Calculated properties

| Crystal | Symmetry | Method | Result |
|---|---|---|---|
| YSc₄Mg₅ | P4/mmm, no. 123 | r²SCAN | states at the Fermi level per eV per atom of its element (Y 4d) 1.32; states at the Fermi level per eV per atom of its element (Sc 3d) 1.39 |
| Cs₂CeTe₃O₁₂ | R3̄m, no. 166 | r²SCAN | calculated least direct gap with spin-orbit coupling 2.10 eV |
| KEu₂Si₄O₁₀F | P2₁/c, no. 14 | r²SCAN | other spins edge below the valence band top 5.40 eV; other spins edge above the conduction band bottom 0.10 eV |
| Y₆ZnTe₃Se₂ | C2/m, no. 12 | HSE | calculated band gap 0.0 eV |